r2SCAN on HSE06 geometries gives Ge on La's site next to Ge on La's site in hexagonal La2O3 in P-3m1 (charge +1, spin 1/2, about C1 symmetry, nucleus: La with 7 O at 2.31 to 3.03 Å, 4.89 Å from the atom with the most spin) (remark: this charge is never the stable one; the isotropic part lacks core polarization) an isotropic ¹³⁹La hyperfine coupling a of 15.6 MHz and an axial ¹³⁹La hyperfine coupling b (A∥ = a + 2b) of 2.70 MHz.